{"formula": "gallium(II) sulfide", "case": "I substituting for S (I_S) in a sheet, sublattice concentration 1/18", "xc": "HSE06+D3(BJ)", "remark": "doubtful", "total spin magnetic moment of the cell [μB]": 1}
{"formula": "FeCoPtNi", "sg": "#25", "case": "(1 1 0)-oriented surface, thickness t = 4.2 Å", "xc": "PET-OMat-S (machine-learned potential)", "surface energy [J/m2]": 1.8}
{"formula": "sodium azide", "sg": "#12", "xc": "MACE-MPA-0 (machine-learned potential)", "remark": "doubtful", "ΔHf [eV atom⁻¹]": -0.2, "experiment": "NaN3 (R-3m): formation enthalpy 21.71 kJ/mol, or 0.05625 eV/atom (298 K)"}
{"formula": "YbBiSb", "sg": "#38", "case": "(0 1 0)-oriented surface, thickness t = 9.1 Å", "xc": "PBE", "mean nearest-neighbour distance [Å]": 3.133, "film thickness t from the outermost nuclear positions [Å]": 7.302, "closest atom–atom distance [Å]": 3.025}
{"formula": "γ-P3N5", "sg": "Imm2", "xc": "LDA", "ΔHf [eV atom⁻¹]": -0.6, "experiment": "P3N5 (phase not stated): formation enthalpy -0.387 eV/atom (298 K)"}
{"formula": "In2GaSe4", "case": "neutral Se vacancy (next to 1 Ga) in a sheet, 28-atom cell", "xc": "PW91", "remark": "doubtful", "work function Φ [eV]": 4.1}
{"formula": "ordered In0.4Ga0.6Sb", "sg": "#5", "case": "neutral In vacancy defect (Vac_In), 30-atom supercell, referenced to the pure elements", "xc": "PBE+D3", "remark": "doubtful: it includes the strain energy of another functional's geometry", "defect formation energy [eV]": 2.1}
{"formula": "Ga3NAs2", "sg": "#156", "case": "(11-20)-oriented surface, thickness t = 7.5 Å", "xc": "PBE", "calculated energy gap [eV]": 0.8}
{"formula": "HfGeSi4N8", "sg": "#82", "xc": "GFN1-xTB (tight binding)", "remark": "doubtful: the cell is unstable against strain in DFT", "Voigt–Reuss–Hill shear modulus [GPa]": 60.84, "Young's modulus (Voigt–Reuss–Hill average) [GPa]": 163.3, "ν (Hill average)": 0.342, "longitudinal sound velocity vl (polycrystalline) [km/s]": 7.126, "shear sound speed (polycrystalline) [km/s]": 3.492, "Debye temperature ΘD from the average sound velocity [K]": 520.3}
{"formula": "beta-silicon nitride", "case": "In substituting for Si (In_Si), sublattice concentration 1/12", "xc": "r2SCAN", "remark": "doubtful", "ΔE_sub [eV]": 6.2}
{"formula": "Ba2SrO3", "sg": "#164", "case": "neutral Cu in an interstitial position (Cu_i), 24-site supercell", "xc": "HSE06", "calculated widest DOS gap near the Fermi level EF [eV]": 3.132, "calculated energy separation between the highest filled and lowest empty states [eV]": 0.000}
{"formula": "Hf2SiAs3", "sg": "#115", "case": "P substituting for As (P_As) (8-fold site), sublattice concentration 1/12", "xc": "r2SCAN", "D(E) averaged from about 0.4 eV below to about 0.4 eV above EF [states/eV per atom]": 0.277}
{"formula": "titanium", "case": "(10-10) slab, ca. 13 Å thick, outermost titanium exchanged for silver", "xc": "PBE", "calculated energy gap [eV]": 0.0}
{"formula": "Bi3SbTe6", "case": "neutral Sb antisite on the Te site (Sb_Te) (site 1 of 6) in a sheet, 20-atom supercell, referenced to the pure elements", "xc": "PBE", "defect formation energy [eV]": 1.2}
{"formula": "W3Ni", "sg": "#221", "case": "(1 1 1)-oriented surface, thickness t = 11.2 Å", "xc": "PBEsol", "mean nearest-neighbour distance [Å]": 2.681, "film thickness t from the outermost nuclear positions [Å]": 8.805, "closest atom–atom distance [Å]": 2.663}
{"formula": "magnesium germanium nitride", "sg": "#166", "case": "neutral Mg vacancy defect (Vac_Mg), 28-atom supercell, referenced to the pure elements", "xc": "rSCAN", "remark": "doubtful: it includes the strain energy of another functional's geometry", "defect formation energy [eV]": 5.7}
{"formula": "Ga3AlO6", "sg": "R3", "case": "In substituting for Al, 1 in 4", "xc": "PET-OMat-S (machine-learned potential)", "ΔE_sub [eV]": 4.2}
{"formula": "Zr2PdZn", "case": "(110) film, about 10 Å thick, with Pt for the outermost Pd", "xc": "PBE", "work function Φ [eV]": 4.0}
{"formula": "HfZr4TiN6", "sg": "Cm", "xc": "r2SCAN", "ΔHf [eV atom⁻¹]": -1.9}
{"formula": "La2SiO5", "sg": "P21/c", "case": "Sb substituting for Si, 1 in 4", "xc": "PBE", "total spin magnetic moment of the cell [μB]": 1, "largest local magnetic moment (spin contribution) [μB]": 0.243}
{"formula": "BiSbTe3", "sg": "#10", "case": "2D sheet, 2-layer", "xc": "PBE+D3(BJ)", "cleavage energy [J/m2]": 0.4}
{"formula": "ordered W0.5Mo0.5O3", "sg": "#26", "case": "2D sheet, 1-layer slab", "xc": "PBE", "remark": "doubtful", "electron affinity (EA) [eV]": 7.7}
{"formula": "LiSbTe2", "sg": "P-3m1", "xc": "r2SCAN", "remark": "doubtful: it includes the strain energy of another functional's geometry", "ΔHf [eV atom⁻¹]": -0.5}
{"formula": "orthorhombic palladium disulfide", "xc": "r2SCAN", "D(E) averaged from about 0.4 eV below to about 0.4 eV above EF [states/eV per atom]": 0.127}